Relaxed structures from a DFT study of Co on Al's site at the threading mixed (a+c) dislocation in AlN (P63mc)

They can include metastable forms and reference structures, such as a clean host or a free molecule. Learned potentials proposed many of the starting structures, and made any amorphous part.

The defect in the dipole's cell (Al335CoN336, charge +1, net moment 3 μB), relaxed in r2SCAN:
672
Lattice="18.421 -18.8895 1.8583 18.7425 18.8895 -2.6399 0 0 9.9566" pbc="T T T"
N 22.891 11.656 -1.55
N 16.702 11.75 -1.481
Al 27.507 7.223 -1.384
N 19.826 11.701 -1.435
N 15.286 14.517 -1.383
Al 25.943 9.851 -1.262
N 18.453 14.424 -1.264
N 21.546 14.377 -1.293
Al 24.44 7.211 -1.065
Al 13.5 9.945 -1.15
Al 26.081 4.587 -1.014
Al 15.113 7.205 -1
Al 22.875 9.874 -0.999
Al 24.459 12.519 -1.023
N 20.372 17.098 -0.993
N 17.284 17.159 -0.991
Al 18.26 7.217 -0.884
Al 21.369 7.204 -0.906
Al 16.654 9.925 -0.947
Al 19.785 9.898 -0.896
Al 15.135 12.663 -0.946
Al 16.837 4.516 -0.796
Al 19.961 4.52 -0.763
Al 23.042 4.522 -0.829
Al 18.295 12.604 -0.807
Al 21.401 12.571 -0.831
Al 34.474 0.983 -0.671
Al 31.357 1.309 -0.699
Al 24.839 1.849 -0.656
Al 27.878 2.021 -0.746
Al 18.681 1.819 -0.573
Al 21.766 1.819 -0.592
Al 16.941 15.336 -0.622
Al 20.058 15.284 -0.592
Al 29.579 -0.502 -0.545
Al 23.588 -0.881 -0.37
Al 26.659 -0.807 -0.378
N 31.869 4.708 -0.344
Al 18.89 18.008 -0.295
Al 25.459 -3.569 -0.098
Al 9.435 0.453 -0.079
Al 33.403 3.71 -0.131
N 30.395 -4.276 -0.01
Al 6.543 0.776 0.044
Al 3.484 0.865 0.047
N 7.092 4.415 -0.021
Al 28.648 -3.468 0.124
Al 27.193 -6.248 0.195
Al 13.179 -3.683 0.234
N 8.838 7.103 0.303
Al 5.426 3.536 0.379
N 29.094 4.581 0.436
N 10.374 4.271 0.479
N 27.47 7.221 0.497
N 10.411 9.922 0.463
Al 30.36 -6.128 0.553
N 8.716 -4.671 0.631
Al 8.618 3.434 0.596
N 25.909 9.868 0.624
Al 11.77 -6.372 0.712
Al 7.197 6.208 0.698
N 11.968 7.119 0.655
N 7.174 -7.284 0.794
Co 30.667 3.756 0.829
N 24.43 7.205 0.824
N 13.523 9.95 0.767
N 32.615 -1.569 0.884
N 26.085 4.556 0.866
Al 29.059 6.41 0.925
N 15.129 7.195 0.913
N 22.856 9.885 0.893
N 24.413 12.553 0.865
Al 10.263 -9.021 0.988
Al 10.271 -3.876 0.998
N 13.681 4.411 0.965
Al 10.365 6.125 1.043
N 18.273 7.21 1.02
N 21.372 7.2 0.99
N 16.664 9.929 0.961
N 19.781 9.906 1.004
N 15.153 12.679 0.964
Al 32.209 -3.409 1.074
N 27.908 1.94 1.137
N 16.859 4.496 1.112
N 19.981 4.506 1.137
N 23.058 4.507 1.064
Al 27.483 8.999 1.051
N 18.283 12.623 1.096
N 21.371 12.595 1.065
Al 8.745 -6.417 1.205
N 5.814 -4.58 1.16
N 34.475 1.038 1.236
N 31.366 1.474 1.218
N 24.867 1.825 1.245
Al 11.941 8.974 1.199
N 29.555 -0.547 1.335
N 12.501 1.609 1.327
N 15.608 1.762 1.316
N 18.705 1.801 1.329
N 21.793 1.803 1.309
Al 25.994 6.345 1.338
N 20.008 15.319 1.309
N 16.901 15.362 1.283
Al 27.623 3.717 1.445
Al 13.558 6.258 1.419
Al 24.412 8.984 1.38
Al 13.52 11.784 1.361
N 7.785 -1.972 1.491
N 20.53 -0.908 1.54
N 23.612 -0.9 1.53
N 26.671 -0.841 1.518
Al 12.164 3.438 1.541
Al 15.078 9.024 1.459
Al 22.908 11.652 1.538
N 4.713 -1.839 1.593
N 11.314 -1.337 1.628
N 14.352 -0.998 1.634
N 17.443 -0.919 1.572
Al 34.252 -0.801 1.583
Al 16.716 6.315 1.599
Al 19.841 6.313 1.639
Al 22.932 6.307 1.556
Al 18.221 9.015 1.581
Al 21.332 8.991 1.556
Al 16.69 11.73 1.588
Al 19.824 11.689 1.644
N 18.84 18.05 1.603
N 22.316 -14.389 1.701
N 19.197 -14.34 1.713
Al 7.377 -3.752 1.722
N 22.353 -3.619 1.742
Al 31.312 -0.515 1.738
Al 15.324 3.582 1.719
Al 24.619 3.633 1.662
N 33.358 3.797 1.749
Al 15.257 14.46 1.677
N 19.251 -3.615 1.758
N 25.485 -3.594 1.811
N 9.409 0.484 1.784
Al 18.453 3.614 1.78
Al 21.552 3.612 1.762
Al 18.433 14.394 1.809
Al 21.533 14.355 1.79
Al 18.826 -17.982 1.924
N 16.143 -14.268 1.866
N 20.931 -11.687 1.866
N 24.08 -11.735 1.928
N 22.553 -9.019 1.935
N 20.945 -6.317 1.879
N 24.071 -6.321 1.922
N 16.178 -3.635 1.865
N 6.551 0.815 1.934
N 3.5 0.894 1.946
Al 26.448 0.982 1.898
Al 29.514 1.303 1.866
N 17.835 -11.643 1.962
N 19.434 -8.991 1.956
N 17.848 -6.307 1.962
Al 4.384 -3.648 1.97
N 28.669 -3.474 2.022
Al 14.128 0.833 2.01
Al 17.198 0.897 1.994
Al 20.282 0.906 1.982
Al 23.366 0.916 1.952
Al 33.039 2.004 2.003
N 16.347 -8.977 2.128
N 25.699 -9.025 2.06
N 27.222 -6.259 2.105
N 13.153 -3.761 2.101
Al 17.271 17.117 2.084
Al 20.35 17.07 2.083
Al 20.726 -15.299 2.199
N 14.769 -11.601 2.238
N 14.782 -6.341 2.185
Al 19.021 -1.803 2.213
Al 22.105 -1.803 2.192
Al 25.194 -1.77 2.207
Al 28.285 -1.642 2.203
Al 11.17 0.521 2.172
Al 17.657 -15.261 2.274
Al 15.949 -1.824 2.284
Al 9.478 -1.481 2.326
Al 6.333 -1.021 2.269
Al 3.23 -0.928 2.32
N 5.446 3.571 2.286
Al 19.375 -12.581 2.44
Al 22.474 -12.618 2.417
Al 20.82 -4.507 2.382
Al 23.94 -4.5 2.409
Al 12.897 -1.969 2.393
Al 20.987 -9.902 2.508
N 13.272 -8.971 2.452
Al 19.41 -7.198 2.525
Al 22.512 -7.212 2.497
N 30.409 -6.128 2.475
Al 17.745 -4.504 2.455
N 8.629 3.435 2.485
N 30.348 3.816 2.52
Al 16.321 -12.53 2.626
Al 17.906 -9.876 2.613
Al 24.109 -9.93 2.556
Al 25.652 -7.196 2.606
N 11.718 -6.346 2.591
Al 27.118 -4.416 2.559
Al 8.185 1.593 2.641
Al 5.103 1.741 2.644
Al 2.019 1.799 2.643
N 7.224 6.226 2.607
N 11.737 -11.592 2.685
Al 16.35 -7.198 2.692
Al 14.721 -4.549 2.654
Al 27.25 -9.945 2.753
N 10.143 -3.667 2.769
Al 32.006 4.673 2.783
N 28.974 6.365 2.799
Al 14.848 -9.847 2.876
N 10.212 -9.001 2.868
Al 28.803 -7.118 2.869
N 27.432 8.976 2.938
Al 13.305 -12.476 3.034
Al 13.301 -7.203 3.012
N 32.163 -3.419 2.958
Al 7.097 4.375 3.042
N 10.421 6.127 2.966
N 8.69 -6.368 3.083
Al 11.704 -4.554 3.103
Al 30.432 -4.299 3.072
N 11.976 8.964 3.116
N 25.942 6.313 3.227
Al 11.799 -9.843 3.276
N 27.517 3.678 3.3
N 13.586 6.244 3.33
N 24.376 8.966 3.27
N 13.545 11.796 3.278
N 12.144 3.449 3.433
Al 8.809 7.089 3.364
N 15.095 9.023 3.37
N 22.891 11.657 3.428
Al 10.265 -7.247 3.455
N 34.209 -0.764 3.473
N 16.713 6.302 3.504
N 19.819 6.296 3.539
N 22.895 6.282 3.451
N 18.22 9.015 3.484
N 21.314 8.984 3.452
Al 10.383 9.914 3.525
N 16.702 11.749 3.497
N 19.826 11.701 3.543
N 7.278 -3.669 3.589
N 31.286 -0.519 3.6
N 15.303 3.562 3.626
N 24.555 3.593 3.555
Al 10.424 4.299 3.566
Al 29.011 4.679 3.552
Al 27.488 7.249 3.607
N 15.285 14.516 3.595
Al 8.833 -4.627 3.748
N 18.421 3.589 3.684
N 21.507 3.58 3.662
Al 11.95 7.128 3.715
Al 25.939 9.857 3.718
N 18.453 14.425 3.714
N 21.546 14.378 3.686
N 18.837 -17.949 3.826
N 26.431 0.954 3.8
N 29.544 1.373 3.769
Al 13.5 9.945 3.828
Al 7.221 -7.263 3.89
N 4.317 -3.604 3.862
N 14.102 0.798 3.905
N 17.165 0.864 3.893
N 20.243 0.872 3.883
N 23.328 0.879 3.853
N 33.014 2.05 3.876
Al 24.434 7.213 3.914
Al 32.622 -1.659 3.952
N 11.152 0.551 4.047
Al 13.657 4.453 4.026
Al 26.05 4.585 3.976
Al 15.113 7.206 3.979
Al 16.653 9.925 4.032
Al 22.873 9.875 3.98
Al 24.458 12.521 3.955
Al 15.135 12.662 4.033
N 20.372 17.099 3.985
N 17.284 17.159 3.987
N 20.738 -15.272 4.102
N 18.982 -1.836 4.112
N 22.07 -1.834 4.094
N 25.167 -1.802 4.109
N 28.256 -1.673 4.094
Al 18.259 7.217 4.094
Al 21.367 7.205 4.073
Al 19.784 9.898 4.083
Al 21.401 12.571 4.147
N 17.652 -15.228 4.17
N 15.908 -1.864 4.18
N 9.421 -1.381 4.228
N 6.274 -0.968 4.172
N 3.173 -0.882 4.22
Al 27.882 2.036 4.233
Al 16.836 4.516 4.182
Al 19.957 4.52 4.215
Al 23.031 4.522 4.152
Al 18.295 12.604 4.172
N 19.37 -12.562 4.336
N 22.485 -12.595 4.32
Al 5.828 -4.601 4.256
N 17.703 -4.533 4.349
N 20.792 -4.529 4.282
N 23.927 -4.519 4.316
N 12.879 -2.024 4.272
Al 34.481 0.976 4.309
Al 31.408 1.236 4.287
Al 24.84 1.849 4.324
N 20.98 -9.894 4.408
N 19.385 -7.207 4.421
N 22.504 -7.218 4.402
Al 12.502 1.674 4.397
Al 15.591 1.792 4.39
Al 18.681 1.819 4.405
Al 21.766 1.819 4.387
Al 16.941 15.336 4.357
Al 20.057 15.284 4.386
N 16.298 -12.509 4.514
N 17.881 -9.87 4.506
N 24.119 -9.923 4.464
N 25.664 -7.205 4.52
N 14.66 -4.586 4.538
N 27.123 -4.441 4.476
Al 29.572 -0.482 4.451
N 8.133 1.655 4.533
N 1.971 1.841 4.542
N 5.059 1.787 4.544
Al 17.362 -17.041 4.552
N 16.306 -7.212 4.581
Al 7.733 -2.044 4.589
Al 17.425 -0.895 4.649
Al 20.506 -0.891 4.617
Al 23.587 -0.882 4.609
Al 26.656 -0.806 4.603
N 31.844 4.642 4.64
N 27.278 -9.953 4.67
Al 4.684 -1.871 4.67
Al 11.286 -1.214 4.722
Al 14.338 -0.954 4.71
Al 18.889 18.009 4.684
Al 19.24 -14.373 4.794
Al 22.341 -14.418 4.775
N 14.806 -9.852 4.763
N 28.837 -7.131 4.787
Al 19.236 -3.597 4.837
Al 22.33 -3.602 4.816
N 13.255 -12.47 4.914
Al 20.948 -11.699 4.944
N 13.242 -7.233 4.897
Al 25.459 -3.568 4.882
Al 9.435 0.453 4.899
Al 33.415 3.691 4.855
Al 16.212 -14.304 4.954
Al 17.875 -11.656 5.049
Al 24.077 -11.748 4.996
Al 19.446 -8.988 5.038
Al 22.548 -9.017 5.009
Al 17.854 -6.293 5.046
Al 20.937 -6.305 4.957
Al 24.053 -6.307 4.995
N 11.619 -4.634 4.973
N 30.394 -4.277 4.965
Al 16.177 -3.607 4.95
Al 6.543 0.776 5.022
Al 3.485 0.864 5.026
N 7.092 4.415 4.957
Al 25.679 -9.026 5.127
Al 28.653 -3.467 5.104
N 11.745 -9.872 5.158
Al 16.378 -8.97 5.218
Al 27.194 -6.246 5.173
Al 13.179 -3.682 5.212
Al 14.839 -11.61 5.336
N 10.206 -7.279 5.335
Al 14.804 -6.317 5.28
N 8.838 7.103 5.282
Al 5.427 3.536 5.357
N 29.003 4.633 5.377
N 10.411 9.923 5.442
Al 13.318 -8.975 5.548
Al 30.361 -6.127 5.531
N 10.374 4.271 5.457
N 27.461 7.239 5.487
N 8.716 -4.667 5.61
Al 8.618 3.434 5.574
N 11.968 7.119 5.634
N 25.906 9.873 5.603
Al 11.769 -6.369 5.69
Al 30.568 3.796 5.721
Al 7.197 6.208 5.676
N 13.523 9.951 5.746
Al 11.799 -11.602 5.792
N 7.173 -7.28 5.771
N 24.423 7.208 5.8
N 24.412 12.555 5.843
N 32.614 -1.576 5.859
N 13.681 4.411 5.943
N 26.068 4.556 5.857
Al 29.039 6.399 5.923
N 15.129 7.195 5.892
N 16.664 9.93 5.939
N 22.854 9.886 5.872
N 15.153 12.681 5.943
Al 10.259 -9.013 5.966
Al 10.271 -3.872 5.978
N 23.051 4.508 6.044
Al 10.365 6.125 6.021
N 18.272 7.21 5.998
N 21.37 7.201 5.969
Al 27.479 9.007 6.038
N 19.78 9.906 5.982
N 21.37 12.596 6.044
N 5.814 -4.578 6.138
Al 32.212 -3.408 6.059
N 27.932 1.968 6.119
N 16.858 4.496 6.091
N 19.979 4.506 6.116
N 18.283 12.624 6.074
Al 8.743 -6.413 6.183
N 34.474 1.038 6.214
N 31.398 1.414 6.171
N 24.871 1.825 6.221
Al 11.941 8.974 6.177
N 29.549 -0.527 6.32
N 12.501 1.609 6.305
N 15.608 1.761 6.294
N 18.705 1.8 6.307
N 21.794 1.802 6.287
Al 25.986 6.35 6.317
Al 13.52 11.786 6.339
N 20.008 15.319 6.287
N 16.902 15.363 6.262
N 17.311 -16.998 6.449
Al 27.636 3.757 6.434
Al 13.558 6.258 6.397
Al 15.077 9.024 6.438
Al 24.41 8.986 6.359
N 7.785 -1.97 6.469
N 20.53 -0.909 6.518
N 23.612 -0.9 6.508
N 26.671 -0.837 6.496
Al 12.164 3.438 6.519
Al 22.929 6.308 6.536
Al 21.331 8.991 6.534
Al 22.907 11.653 6.516
N 4.713 -1.838 6.571
N 11.313 -1.338 6.606
N 14.352 -0.998 6.613
N 17.443 -0.92 6.55
Al 34.249 -0.8 6.56
Al 24.614 3.632 6.642
Al 16.716 6.315 6.577
Al 19.84 6.313 6.618
Al 18.221 9.015 6.559
Al 16.689 11.731 6.566
Al 19.824 11.689 6.622
N 18.842 18.051 6.582
N 22.316 -14.389 6.679
N 19.197 -14.341 6.69
Al 7.376 -3.751 6.701
N 19.25 -3.616 6.737
N 22.352 -3.619 6.72
Al 31.312 -0.506 6.715
Al 15.324 3.582 6.697
Al 21.549 3.611 6.742
N 33.39 3.787 6.719
Al 15.257 14.464 6.657
N 16.139 -14.273 6.837
N 20.93 -11.687 6.844
N 16.178 -3.636 6.844
N 25.486 -3.592 6.789
N 9.41 0.484 6.762
Al 18.452 3.614 6.759
Al 18.433 14.394 6.787
Al 21.533 14.356 6.768
Al 18.828 -17.983 6.904
N 24.08 -11.735 6.906
N 17.832 -11.646 6.94
N 19.432 -8.992 6.934
N 22.552 -9.019 6.913
N 17.847 -6.31 6.94
N 20.945 -6.317 6.857
N 24.071 -6.321 6.9
Al 4.383 -3.647 6.948
N 6.551 0.815 6.913
N 3.5 0.894 6.925
Al 23.37 0.915 6.93
Al 26.463 0.99 6.871
Al 29.552 1.356 6.896
N 25.699 -9.025 7.038
N 28.67 -3.471 6.998
Al 14.128 0.832 6.988
Al 17.199 0.897 6.972
Al 20.283 0.905 6.96
Al 33.027 2.008 6.992
N 16.344 -8.982 7.107
N 27.223 -6.258 7.083
N 13.153 -3.762 7.08
Al 11.17 0.521 7.15
Al 17.272 17.119 7.062
Al 20.351 17.07 7.061
Al 20.726 -15.299 7.178
N 14.764 -11.617 7.219
N 14.781 -6.343 7.164
Al 19.021 -1.803 7.191
Al 22.105 -1.803 7.171
Al 25.196 -1.767 7.186
Al 28.287 -1.635 7.18
Al 6.332 -1.02 7.247
Al 17.658 -15.261 7.252
Al 15.948 -1.825 7.262
Al 9.476 -1.478 7.304
Al 3.23 -0.927 7.298
N 5.447 3.571 7.264
Al 19.375 -12.581 7.418
Al 22.474 -12.618 7.396
N 13.271 -8.977 7.431
Al 17.745 -4.506 7.433
Al 20.82 -4.508 7.36
Al 23.941 -4.499 7.387
Al 12.897 -1.971 7.372
Al 20.987 -9.902 7.487
Al 24.109 -9.93 7.534
Al 19.41 -7.199 7.503
Al 22.512 -7.212 7.476
N 30.409 -6.126 7.454
Al 27.119 -4.414 7.537
N 8.629 3.435 7.463
N 30.463 3.668 7.493
Al 16.322 -12.537 7.608
Al 17.905 -9.878 7.592
Al 25.652 -7.195 7.584
N 11.719 -6.348 7.569
Al 14.721 -4.551 7.632
Al 8.185 1.593 7.62
Al 5.103 1.741 7.623
Al 2.018 1.8 7.621
N 7.225 6.226 7.585
N 11.729 -11.605 7.664
Al 27.25 -9.945 7.731
Al 16.349 -7.202 7.671
N 10.144 -3.669 7.75
N 10.212 -9.002 7.847
Al 28.803 -7.117 7.847
Al 31.987 4.61 7.758
N 28.992 6.327 7.805
Al 14.844 -9.856 7.857
N 32.163 -3.414 7.942
N 10.421 6.127 7.944
N 27.437 8.966 7.922
Al 13.297 -12.498 8.01
Al 13.301 -7.207 7.991
Al 7.097 4.375 8.02
N 8.69 -6.368 8.062
Al 11.704 -4.556 8.082
Al 30.432 -4.296 8.052
N 11.976 8.964 8.094
N 25.944 6.313 8.201
N 24.376 8.965 8.248
Al 11.796 -9.853 8.255
N 27.584 3.702 8.319
N 13.587 6.244 8.308
Al 8.81 7.089 8.342
N 15.095 9.023 8.349
N 13.545 11.796 8.256
Al 10.266 -7.248 8.433
N 12.145 3.449 8.411
N 22.898 6.282 8.431
N 21.315 8.984 8.43
N 34.215 -0.759 8.451
N 24.573 3.595 8.535
Al 10.424 4.299 8.544
Al 29.202 4.577 8.479
N 16.714 6.302 8.483
N 19.82 6.296 8.518
N 18.22 9.015 8.463
Al 10.384 9.913 8.503
N 7.278 -3.669 8.567
N 31.3 -0.491 8.585
N 15.304 3.562 8.604
N 21.512 3.581 8.641
Al 8.833 -4.627 8.726
N 18.423 3.589 8.663
Al 11.951 7.127 8.694
N 18.837 -17.948 8.805
N 4.317 -3.603 8.84
N 23.327 0.88 8.831
N 26.421 0.954 8.771
N 29.497 1.301 8.774
Al 7.22 -7.26 8.869
Al 32.624 -1.641 8.931
N 14.102 0.798 8.883
N 17.165 0.864 8.872
N 20.243 0.873 8.861
N 33.01 2.06 8.873
N 11.152 0.551 9.025
Al 13.658 4.453 9.004
N 20.74 -15.271 9.08
N 17.66 -15.227 9.147
N 18.982 -1.836 9.091
N 22.07 -1.834 9.072
N 25.168 -1.802 9.088
N 28.254 -1.692 9.077
Al 5.827 -4.599 9.235
N 15.908 -1.864 9.159
N 9.421 -1.381 9.206
N 6.274 -0.967 9.15
N 3.174 -0.882 9.199
N 19.372 -12.562 9.315
N 22.486 -12.595 9.298
N 17.703 -4.534 9.327
N 20.792 -4.529 9.261
N 23.927 -4.519 9.294
N 12.878 -2.025 9.251
N 20.981 -9.894 9.387
N 24.119 -9.923 9.442
N 19.385 -7.207 9.399
N 22.504 -7.218 9.38
Al 12.502 1.674 9.375
Al 15.591 1.792 9.368
Al 17.358 -17.039 9.529
N 16.305 -12.512 9.493
N 17.882 -9.871 9.484
N 25.663 -7.206 9.498
N 14.66 -4.588 9.516
N 27.121 -4.445 9.454
N 8.133 1.655 9.511
N 1.97 1.842 9.521
N 5.059 1.788 9.522
N 27.278 -9.953 9.648
N 16.306 -7.215 9.559
Al 7.733 -2.044 9.567
Al 4.684 -1.87 9.648
Al 17.425 -0.895 9.627
Al 20.507 -0.891 9.595
N 14.806 -9.86 9.742
Al 11.285 -1.215 9.7
Al 14.338 -0.954 9.688
Al 19.243 -14.372 9.772
Al 22.342 -14.417 9.753
N 28.837 -7.132 9.766
Al 19.236 -3.597 9.815
Al 22.33 -3.602 9.794
Al 16.216 -14.307 9.935
N 13.261 -12.502 9.882
Al 20.949 -11.699 9.922
N 13.243 -7.237 9.875
Al 20.937 -6.305 9.935
Al 16.177 -3.608 9.929
Al 17.876 -11.656 10.027
Al 24.077 -11.748 9.975
Al 19.446 -8.988 10.016
Al 22.548 -9.017 9.987
Al 17.854 -6.294 10.024
Al 24.053 -6.307 9.973
N 11.621 -4.637 9.951
N 11.748 -9.885 10.136
Al 25.679 -9.027 10.106
Al 16.377 -8.974 10.195
Al 14.833 -11.625 10.309
N 10.208 -7.285 10.313
Al 14.804 -6.319 10.258
Al 13.319 -8.981 10.525
Al 11.81 -11.623 10.764
N 17.31 -16.996 11.427
